Task: estimate the r²SCAN result for the (0001) surface of GaGeO3 in P-31m.
Answer: H adsorption energy with the functional used in this calculation -1.62 eV

Q: What does r2SCAN+rVV10 give for the (110) surface of Zr5Te4 in I4/m (slab: large)?
A: The H adsorption energy with the functional used in this calculation is -0.77 eV, the N adsorption energy with the functional used in this calculation is -0.67 eV and the adsorption energy difference (H minus N) with the trial's exchange-correlation functional is -0.10 eV.